{"compound": "orthorhombic LaYO3", "space_group": "Pnma", "system": "face: (1 2 1)", "method": "a search for surface states (r2SCAN)", "theoretical combined extension of occupied and unoccupied surface states into the gap [eV]": 0.90, "theoretical band gap narrowing due to occupied surface states [eV]": 0.39, "theoretical energy depth to which empty surface states extend into the bandgap [eV]": 0.51}
{"compound": "MgCu2SiTe4", "space_group": "I-42m, No. 121", "system": "face: (0 0 1), atoms: as cut", "method": "a search for surface states (r2SCAN+rVV10)", "theoretical combined extension of occupied and unoccupied surface states into the gap [eV]": 0.10, "theoretical band gap narrowing due to occupied surface states [eV]": 0.00, "theoretical energy depth to which empty surface states extend into the bandgap [eV]": 0.10}
{"compound": "Cu3AsSeS3", "space_group": "Cm", "method": "a search for surface states (r2SCAN)", "remark": "may differ on a face or cut of like energy", "theoretical combined extension of occupied and unoccupied surface states into the gap [eV]": 0.16}
{"compound": "GaLa2N3", "space_group": "C2/c, No. 15", "system": "face: (0 1 0), atoms: as cut", "method": "a search for surface states (r2SCAN)", "theoretical combined extension of occupied and unoccupied surface states into the gap [eV]": 1.51, "theoretical band gap narrowing due to occupied surface states [eV]": 0.34, "theoretical energy depth to which empty surface states extend into the bandgap [eV]": 1.18}
{"compound": "scheelite ZrGeO4", "system": "face: (0 0 1), atoms: as cut", "method": "a search for surface states (r2SCAN)", "theoretical combined extension of occupied and unoccupied surface states into the gap [eV]": 0.43, "theoretical band gap narrowing due to occupied surface states [eV]": 0.33, "theoretical energy depth to which empty surface states extend into the bandgap [eV]": 0.10}
{"compound": "AgIrS2", "space_group": "P21/m", "system": "face: (0 0 1)", "method": "a search for surface states (r2SCAN+rVV10)", "theoretical combined extension of occupied and unoccupied surface states into the gap [eV]": 1.04}
{"compound": "InOF", "space_group": "Pmn21, No. 31", "method": "a search for surface states (r2SCAN)", "theoretical combined extension of occupied and unoccupied surface states into the gap [eV]": 0.01, "theoretical band gap narrowing due to occupied surface states [eV]": 0.01, "theoretical energy depth to which empty surface states extend into the bandgap [eV]": 0.00}
{"compound": "zinc-blende MgTe", "system": "face: (1 1 0), atoms: as cut", "method": "a search for surface states (r2SCAN)", "theoretical combined extension of occupied and unoccupied surface states into the gap [eV]": 0.63, "theoretical band gap narrowing due to occupied surface states [eV]": 0.12, "theoretical energy depth to which empty surface states extend into the bandgap [eV]": 0.52}